| Formula | Symmetry | System | Functional | IP [eV] |
|---|---|---|---|---|
| BeCd4Te5(210) surface | No. 82 | - | r2SCAN+rVV10 | 5.52 |
| BeC4N2Si5(001) surface | No. 115 | - | r²SCAN | 4.57 |
| Co2HfSb2Zr(112) surface | No. 115 | treated as non-magnetic | r²SCAN | 4.05 |
| GeIn2Se(110) surface | No. 122 | - | r2SCAN+rVV10 | 4.98 |
| SiO(SO3) | Pnma | (001) surface | r2SCAN+rVV10 | 8.88 |
| Ag3S4Ta(010) surface | No. 31 | - | r2SCAN+rVV10 | 6.01 |
| half-Heusler CaLiP(110) surface | - | - | r²SCAN | 4.08 |
| NaSc2PS2 | R-3m | (01-18) surface | r2SCAN+rVV10 | 4.40 |
| Sb2SiO5 | Cmc21 | (100) surface | r2SCAN+rVV10 | 7.29 |
| Al2O7Si2(010) surface | No. 2 | - | r²SCAN | 8.50 |
| CsPt2S3(0001) surface | No. 166 | - | r2SCAN+rVV10 | 3.14 |
| Ir2O6Sr(10-11) surface | No. 162 | - | r²SCAN | 5.30 |
| hexagonal perovskite barium nickelate(10-10) surface | - | treated as non-magnetic | r2SCAN+U | 4.19 |
| Sb3Se6Y(001) surface | No. 11 | - | r²SCAN | 5.53 |
| P2Si3Zn(110) surface | No. 36 | - | r²SCAN | 5.26 |
| Be2GeN4Si(010) surface | No. 31 | - | r²SCAN | 6.55 |
| KNbO2(0001) surface | No. 194 | - | r²SCAN | 2.70 |
| AlGaO4Zn(110) surface | No. 74 | - | r²SCAN | 6.26 |
| BeO5TaY(10-2) surface | No. 15 | - | r²SCAN | 7.60 |
| palmierite-type strontium orthovanadate(10-11) surface | - | - | r²SCAN | 4.96 |
| Bi2Cu3O7Pd(320) surface | No. 10 | - | r²SCAN | 4.84 |
| F4Ga2O(011) surface | No. 2 | - | r2SCAN+rVV10 | 9.58 |
| Al2TeO6 | P42/mnm | (101) surface | r²SCAN | 7.43 |
| olivine magnesium orthosilicate(100) surface | - | - | r2SCAN+rVV10 | 5.82 |